{"compound": "β-B2O3", "system": "temperature: 1200", "method": "PET-MAD corrected by r2SCAN", "mean α_L (300–1200 K) from MD with a DFT-corrected interatomic potential [ppm/K]": 9.4, "axial CTE anisotropy α_max − α_min (300–1200 K, MD with a DFT-corrected potential) [ppm/K]": 6.0, "magnitude of the mean linear thermal expansion coefficient from 300 to 1200 K [ppm/K]": 9.4}
{"compound": "O5 Ta2", "space_group": "No. 141", "system": "temperature: 1200", "method": "PET-MAD corrected by r2SCAN", "mean α_L (300–1200 K) from MD with a DFT-corrected interatomic potential [ppm/K]": 1.9, "axial CTE anisotropy α_max − α_min (300–1200 K, MD with a DFT-corrected potential) [ppm/K]": 6.5, "magnitude of the mean linear thermal expansion coefficient from 300 to 1200 K [ppm/K]": 1.9}
{"compound": "dolomite-type SrSn(BO3)2", "space_group": "No. 148", "system": "temperature: 1200", "method": "PET-MAD corrected by r2SCAN", "mean α_L (300–1200 K) from MD with a DFT-corrected interatomic potential [ppm/K]": 8.2, "axial CTE anisotropy α_max − α_min (300–1200 K, MD with a DFT-corrected potential) [ppm/K]": 3.2, "magnitude of the mean linear thermal expansion coefficient from 300 to 1200 K [ppm/K]": 8.2}